Calculated properties

Q: What does PBEsol ΔSCF on r²SCAN+rVV10 geometries give for a surface Ti atom (bonded to 5 O, and to N of the adsorbate; 0.6 Å below the adsorbate-free surface's top heavy atom; one of 3 alike) beside the adsorbed product of the step Ta(NMe2)5 → Ta(NMe2)4* + NMe2* on clean anatase TiO<sub>2</sub>(101) surface (θ = 0.86 nm⁻²) (remark: its lab check passed, but had no case like this; the product may have lower forms; less sure, as electrons probably drifted into a level that the hole pulls down; less sure for a transition metal in a compound)?
A: The Ti 2p3/2 BE shift from the substrate signal is -0.31 eV.